Ni5PdSbTe2 (space group I4mm) | DFT (r2SCAN) | DOS(EF) (with SOC): 0.50 per eV per atom
MgCrO(PO4) (space group C2/c) | r2SCAN+U | average Bader volume of Mg: 5.4 Å³ | average Bader volume of Cr: 7.7 Å³ | average Bader volume of P: 2.9 Å³ | average Bader volume of O: 14.7 Å³
Co3Pt2Ga8 (space group Cmmm) | DFT (r2SCAN) | g(EF): 0.29 per eV per atom
LiPt2CdGa2 (space group P-3m1) | DFT (r2SCAN) | ρλ product along the least favorable axis: 12.5 ×10⁻¹⁶ Ω m²